formula & system & functional & iridium–hydrogen distance for the bond that the reaction cleaves [angstrom] & MBO of the Ir–H bond that breaks in the reaction & distance between the Ir and Si atoms that become bonded in the reaction [angstrom] & MBO of the Ir–Si bond that forms in the reaction & distance between the Si and H atoms that become bonded in the reaction [angstrom] & MBO of the Si–H bond that forms in the reaction \\
\hline
the reactant complex of the gas-phase insertion IrH(CO)4 + SiCl2 → Ir(SiHCl2)(CO)4 & singlet & ωB97X-D3(BJ) & 1.62 & 0.76 & 2.84 & 0.29 & 3.21 & 0.00 \\